Within r2SCAN, tetragonal La₂Ir₄Ge₃As in P4̄m2 is found to have a N_5d(E_F) of La in states/(eV·La atom) of 0.50, a N_4f(E_F) of La in states/(eV·La atom) of 0.058, a N_5d(E_F) of Ir in states/(eV·Ir atom) of 0.28, a N_4s(E_F) of Ge in states/(eV·Ge atom) of 0.028, a N_4p(E_F) of Ge in states/(eV·Ge atom) of 0.29 and a N_4s(E_F) of As in states/(eV·As atom) of 0.012.

tetragonal Zr₈Rh₃Cu in P4/mmm was studied in r2SCAN, where its N_4d(E_F) of Zr in states/(eV·Zr atom) equals 0.59, its N_4d(E_F) of Rh in states/(eV·Rh atom) equals 0.58 and its N_3d(E_F) of Cu in states/(eV·Cu atom) equals 0.11.

Within r2SCAN+rVV10, rhombohedral InSn₃I₈ in R3̄m is found to have a N_5s(E_F) of In in states/(eV·In atom) of 0.54, a N_5p(E_F) of In in states/(eV·In atom) of 0.002, a N_5s(E_F) of Sn in states/(eV·Sn atom) of 0.003, a N_5p(E_F) of Sn in states/(eV·Sn atom) of 0.008 and a N_5p(E_F) of I in states/(eV·I atom) of 0.087.

tetragonal MgCrRh₄In₂ in P4/mmm was studied in r2SCAN, where its N_3d(E_F) of Cr in states/(eV·Cr atom) equals 1.49, its N_4d(E_F) of Rh in states/(eV·Rh atom) equals 0.80, its N_5s(E_F) of In in states/(eV·In atom) equals 0.019 and its N_5p(E_F) of In in states/(eV·In atom) equals 0.10.

VFeSb in F-43m was studied in r2SCAN, where its N_3d(E_F) of V in states/(eV·V atom) equals 0.18, its N_3d(E_F) of Fe in states/(eV·Fe atom) equals 0.39, its N_5s(E_F) of Sb in states/(eV·Sb atom) equals 0.003 and its N_5p(E_F) of Sb in states/(eV·Sb atom) equals 0.026.

Within r2SCAN, tetragonal SrCaAu in I4mm is found to have a N_4d(E_F) of Sr in states/(eV·Sr atom) of 0.78, a N_3d(E_F) of Ca in states/(eV·Ca atom) of 0.63 and a N_5d(E_F) of Au in states/(eV·Au atom) of 0.047.

orthorhombic MgSb₂ in Immm was studied in r2SCAN+rVV10, where its N_5s(E_F) of Sb in states/(eV·Sb atom) equals 0.052 and its N_5p(E_F) of Sb in states/(eV·Sb atom) equals 0.44.

tetragonal Ti₃TaNi₁₂ in P4/mmm was studied in r2SCAN, where its N_3d(E_F) of Ti in states/(eV·Ti atom) equals 1.01, its N_5d(E_F) of Ta in states/(eV·Ta atom) equals 1.78 and its N_3d(E_F) of Ni in states/(eV·Ni atom) equals 0.33.

cubic LaYMgZn in F4̄3m was studied in r2SCAN, where its N_5d(E_F) of La in states/(eV·La atom) equals 1.70, its N_4f(E_F) of La in states/(eV·La atom) equals 0.17, its N_4d(E_F) of Y in states/(eV·Y atom) equals 1.51 and its N_3d(E_F) of Zn in states/(eV·Zn atom) equals 0.020.

Within r2SCAN, orthorhombic Sc₆Co₂Ru in Immm is found to have a N_3d(E_F) of Sc in states/(eV·Sc atom) of 0.52, a N_3d(E_F) of Co in states/(eV·Co atom) of 0.47 and a N_4d(E_F) of Ru in states/(eV·Ru atom) of 0.14.

orthorhombic RbInTe in Cmcm was studied in r2SCAN+rVV10, where its N_5s(E_F) of In in states/(eV·In atom) equals 0.021, its N_5p(E_F) of In in states/(eV·In atom) equals 0.028, its N_5s(E_F) of Te in states/(eV·Te atom) equals 0.00 and its N_5p(E_F) of Te in states/(eV·Te atom) equals 0.021.

Within r2SCAN+rVV10, monoclinic AgAuSb₄ in P2/m is found to have a N_4d(E_F) of Ag in states/(eV·Ag atom) of 0.066, a N_5d(E_F) of Au in states/(eV·Au atom) of 0.094, a N_5s(E_F) of Sb in states/(eV·Sb atom) of 0.049 and a N_5p(E_F) of Sb in states/(eV·Sb atom) of 0.46.